crystal  system  theory  remark  phononic thermal conductivity kph at 200 K [W m-1 K-1]  phononic thermal conductivity kph at 400 K [W m-1 K-1]  phononic thermal conductivity kph at 600 K [W m-1 K-1]
B4 zinc oxide  zinc-site silicon (Si_Zn), defect charge +2, conc. 1E20 cm-3, w/o free-carrier scattering, directional avg.  PBEsol (partly with r2SCAN force constants) + T-matrix and Boltzmann transport  the same calculation in r2SCAN missed its lab check on dopants that give free carriers; the defect's scattering is probably a little low  51.2  24.8  15.8